Computed values

According to PBE, Pt3Sn/Ru(0001) at +1% strain, 160 °C, 10000 Pa has a lowest exchange energy with the second layer of 1.05 eV, a barrier of O + H of 0.52 eV, a barrier of OH + H of 0.36 eV and a log10 of the cleaning time in seconds of -3.06. At the PBE level, the (0001) surface of osmium strained by +1% and held at 150 °C under a pressure of 1000 Pa shows a lowest exchange energy with the second layer of 0.00 eV, a barrier of O + H of 1.61 eV, a barrier of OH + H of 0.82 eV and a log10 of the cleaning time in seconds of 5.43.